DFT results

Within PBEsol, the solute Mo on the (111) surface of Cu (space group Fm-3m) (unreconstructed, with the B step (close-packed, with a triangular microfacet), on the vicinal (332) surface with terraces 11.7 Å wide, one Mo per 7.6 Å of step, with Mo in place of a top-layer Cu atom at the step's foot) (remark: converged only to about 0.04 eV) is found to have a WF shift vs. the pristine surface of 0.15 eV.